Calculated properties

At the DFT-HSE06 level, V11Co (space group Immm) (-1.2% uniaxial strain along [001]) shows a volume of 12.7 Å³/atom.

According to vdW-DF-cx, orthorhombic Ga4AlAs3Sb2 (space group Imm2) (remark: doubtful: it includes the strain energy of another functional's geometry) has a formation energy of -0.25 eV/atom.